Calculated properties

## La3CoSn [Pm-3m], -0.8% biaxial strain in the (111) plane
HSE06 results
remark: without LO-TO splitting
highest phonon wavenumber at q = 0 (without LO–TO splitting): 129 1/cm